{"compound": "O vacancy with 2 N in place of 2 O beside it near the interface of orthorhombic Hf0.5Zr0.5O2(100) on amorphous SiO2", "system": "0.3 Å deep in the o-phase Hf0.5Zr0.5O2, relative to interface 1", "method": "HSE06 hybrid DFT", "remark": "one site in one model; a metastable level; the defect moves or rebonds away from this site; includes a wider rearrangement of the stack; this method missed its lab check", "ε(+2/+1) − E_VBM (orthorhombic Hf0.5Zr0.5O2) [eV]": 1.90, "ε(+1/0) − E_VBM (orthorhombic Hf0.5Zr0.5O2) [eV]": 1.68}